Computed values

[DD-PBE0 on HSE06 geometries] 4H-SiC (P63mc), B on C's site next to interstitial F, 4H polytype, charge -1, spin 1/2, on the quasi-cubic site of C, about Cs symmetry, nucleus: F with 3 Si at 1.88 to 1.93 Å and 1 B at 2.14 Å, part of the defect, 2.14 Å from the atom with the most spin (remark: this charge is never the stable one): ¹⁹F isotropic hyperfine interaction A_iso = 359 MHz, anisotropic ¹⁹F hyperfine constant b (A∥ = a + 2b) = 206 MHz, net unpaired spin inside the atomic Voronoi polyhedron = 0.105 electrons
[PBEsol on HSE06 geometries] hafnium zirconium oxide HfZrO4 (Pc, No. 7), complex formed by F substituting for O and La substituting for Hf (FO–LaHf), polar orthorhombic phase, Hf and Zr in alternate (001) planes, charge +1, spin 1/2, on the O site with 1 Hf and 2 Zr at a mean 2.11 Å, about C1 symmetry, nucleus: F with 2 Zr at 2.12 to 2.21 Å and 1 La at 2.45 Å, part of the defect, 3.41 Å from the atom with the most spin (remark: a lower, rearranged state exists; in a test radical the isotropic part was over 25% off the all-electron value): ¹⁹F isotropic hyperfine interaction A_iso = 0.77 MHz, anisotropic ¹⁹F hyperfine constant b (A∥ = a + 2b) = 1.24 MHz